Calculated properties

crystal & case & functional & remark & result \\
\hline
bare TiN(100) slab & reaction [C4H9S]* + MoCl5 → Cl* + [C4H9S]MoCl4 at a full inhibitor layer of butanethiol (bound by BuSH → C4H9S* + ½ H2; 5.6 per nm²), less one molecule per cell,, simulation cell cross-section 1.78 nm² & rev-vdW-DF2//r²SCAN+rVV10 & not checked against measurements; other bonds change too; the reference layer relaxed to a lower form & E(separated products) − E(separated reactants) -0.42 eV \\
reaction SiN(CH3)2* → N(CH3)2* + Si* on Ru/Si-terminated CsCl-type RuSi(110) & - & r²SCAN+rVV10//rev-vdW-DF2 & not checked against measurements & reaction energy at infinite separation of the adsorbed species 1.25 eV \\
bare InP(110) surface & reaction CBr4(g) → CBr3* + Br* (dissociative adsorption; CBr3 goes to the P atom and Br to the In atom) at two top atoms that surface each other across a trough (bare In and bare P), periodic surface cell, 1.47 nm² & rev-vdW-DF2//r²SCAN+rVV10 & not checked against measurements; its electronic state is in doubt; other bonds change too & reaction energy ΔE, separated reactants → product -1.65 eV \\
AlH$_2$(N(CH$_3$)$_2$)(ads) → AlH$_2$(ads) + N(CH$_3$)$_2$(ads) on Al$_3$Sc(111) (Al/Sc-terminated) & - & RPBE//rev-vdW-DF2 & this method puts whole depositions too far uphill & reaction energy at infinite separation of the adsorbed species 0.31 eV \\